{"compound": "the reaction SiCl4* → SiCl3* + Cl* on Ni/Si-terminated NiSi(010) (axes b < a < c)", "method": "RPBE//rev-vdW-DF2", "remark": "the reactant is unbound in this method, so this means little", "activation barrier from the adsorbed reactant [eV]": 0.82}
{"compound": "reaction Ru(tmm)(CO)3* → Ru(CH2C(CH)CH2)(CO)3* + H* on Ru(0001) precovered with 3.8 NH per nm²", "system": "1.59 nm² cell, tmm: trimethylenemethane", "method": "RPBE//rev-vdW-DF2", "remark": "an adsorbed state may be short-lived", "activation barrier from the adsorbed reactant [eV]": 0.50}
{"compound": "cleavage of adsorbed SiH₂Br into adsorbed SiH₂ and one Br adatom on the Si-terminated (021) face of TiSi₂ in the C49 structure (lattice constants ordered a < c < b)", "method": "r2SCAN+rVV10//rev-vdW-DF2", "remark": "the same calculation in rev-vdW-DF2 missed its lab check", "activation barrier from the adsorbed reactant [eV]": 0.66}
{"compound": "elementary step Al(CH₃)₂Br* → Al(CH₃)₂* + Br* at the Al/Sc-terminated (111) surface of Al₃Sc", "method": "r2SCAN+rVV10//rev-vdW-DF2", "remark": "the same calculation in rev-vdW-DF2 missed its lab check; the saddle is mainly another motion than the bond's breaking", "activation barrier from the adsorbed reactant [eV]": 0.22, "energy of the transition state relative to the gas-phase reactant [eV]": -1.31}
{"compound": "the reaction Ir(MeCp)(cod)* → Ir(MeCp)* + cod* on Ir(211)", "system": "cod: 1,5-cyclooctadiene", "method": "r2SCAN+rVV10//rev-vdW-DF2", "remark": "the same calculation in rev-vdW-DF2 missed its lab check; DFT didn't follow the whole path; an earlier saddle may be higher", "activation barrier from the adsorbed reactant [eV]": 0.72, "energy of the transition state relative to the gas-phase reactant [eV]": -4.35}
{"compound": "the reaction SiH* → H* + Si* on Mo(321)", "method": "optB88-vdW//rev-vdW-DF2", "remark": "the same calculation in rev-vdW-DF2 missed its lab check", "activation barrier from the adsorbed reactant [eV]": 0.03}
{"compound": "TaI₄* → TaI₃* + I* on the Al-terminated Al₃Ta(110) surface", "method": "RPBE//rev-vdW-DF2", "activation barrier from the adsorbed reactant [eV]": 0.10}
{"compound": "scission of surface-bound CH₂N(CH₂)CHC(CH₂)O into surface-bound CH₂NCHC(CH₂)O and CH₂ on Cu(111)", "method": "r2SCAN+rVV10//rev-vdW-DF2", "remark": "the same calculation in rev-vdW-DF2 missed its lab check", "activation barrier from the adsorbed reactant [eV]": 1.33}
{"compound": "surface reaction Ta(HF)NF₃* → TaNF₃* + HF* on the N termination of ε-phase TaN(101̄1)", "method": "r2SCAN+rVV10//rev-vdW-DF2", "remark": "the same calculation in rev-vdW-DF2 missed its lab check; freeing the products takes more than this barrier; only an estimate, as no saddle converged; a reactant or product has no intact minimum; further bonds break past the saddle", "activation barrier from the adsorbed reactant [eV]": 0.03}
{"compound": "the reaction WBr* → W* + Br* on Si-terminated tetragonal WSi2(112)", "method": "RPBE//rev-vdW-DF2", "activation barrier from the adsorbed reactant [eV]": 1.29}
{"compound": "reaction Ru(tmm)* → Ru* + tmm* on Ru/Si-terminated CsCl-type RuSi(110)", "system": "tmm: trimethylenemethane", "method": "r2SCAN+rVV10//rev-vdW-DF2", "remark": "the same calculation in rev-vdW-DF2 missed its lab check", "activation barrier from the adsorbed reactant [eV]": 1.97}
{"compound": "the reaction CO* → C* + O* on Si-terminated tetragonal MoSi2(112)", "method": "RPBE//rev-vdW-DF2", "remark": "the surface itself rearranges", "activation barrier from the adsorbed reactant [eV]": 1.02, "energy of the transition state relative to the gas-phase reactant [eV]": 0.71}